Simulation summary

Within DFT (r2SCAN), the (Zr_Si–S_O) defect complex in α-quartz O2Si (total magnetic moment 1 μB for q = -1 and 0 μB for q = -2) (remark: it has rearranged away from the named sites; from an extrapolated curve; such values missed their lab check) is found to have a relaxation energy (charge -2, from the geometry of charge -1) of 2.20 eV.